We ran DFT-r2SCAN on a Ga atom (bonded to 4 O; 3.36 Å from the defect) at interstitial H (charge +1; as a hydroxyl; nearest metals Zn at 2.6 Å, In at 2.6 Å, In at 2.7 Å, Ga at 3.4 Å and Ga at 3.4 Å) in non-crystalline InGaZnO<sub>4</sub> formed by cooling at 270 kelvin per picosecond (remark: such values missed their lab check; a learned potential made the glass; the sign means little, as η is near 1) and found that its quadrupole coupling C_Q of ⁷¹Ga is 12.6 MHz and its field-gradient asymmetry η is 0.95.
When a Ga atom (bonded to 4 O; to 5 O without the defect; 1.76 Å from the defect) at an O vacancy (charge 0; the missing O was bonded to 1 In, 1 Ga and 2 Zn; nearest metals Zn at 1.6 Å, Ga at 1.8 Å, Zn at 1.8 Å, In at 2.9 Å and Zn at 3.4 Å) in a-In–Ga–Zn–O with cation ratio In:Ga:Zn = 2:1:2 is calculated with DFT-r2SCAN (remark: such values missed their lab check; a learned potential made the glass), the quadrupole coupling C_Q of ⁷¹Ga is 16.3 MHz and the field-gradient asymmetry η is 0.41.
We ran DFT-r2SCAN on a Ga atom (bonded to 4 O at 1.82 to 1.91 Å) (the lower in coupling of 2 such) in amorphous Ga<sub>2</sub>O<sub>3</sub> (undefected host, quenched structure no. 2) (remark: such values missed their lab check; a learned potential made the glass) and found that its quadrupole coupling C_Q of ⁷¹Ga is 12.6 MHz and its field-gradient asymmetry η is 0.32.
When a Ga atom (bonded to 4 O at 1.83 to 1.86 Å) (the highest in coupling of 3 such) in a-In–Ga–Zn–O with cation ratio In:Ga:Zn = 2:2:1 (undefected host, quenched structure no. 8) is calculated with DFT-r2SCAN (remark: such values missed their lab check; a learned potential made the glass), the quadrupole coupling C_Q of ⁷¹Ga is 11.6 MHz and the field-gradient asymmetry η is 0.82.